First-principles data

## Cs2Sr2AsSb (P4mm), neutral Sr interstitial, 24-atom cell, from the pure elements
SCAN results
remark: doubtful: it includes the strain energy of another functional's geometry
defect formation energy: 1.7 eV

## TaNb3C2 (Pmn21), neutral C vacancy (next to 4 Nb and 2 Ta), 24-atom cell, from the pure elements
DFT (PBEsol) results
defect formation energy: 3.2 eV